CaN6 (Fddd) ((100) plane strained biaxially by -2.4%) was studied in hybrid DFT (HSE06), where its volume equals 13.1 Å³ per atom.
CoIr9Ru2 (P4/mmm) (pressure: 4.5 GPa) was studied in DFT (r2SCAN), where its change in volume equals -1.247 %.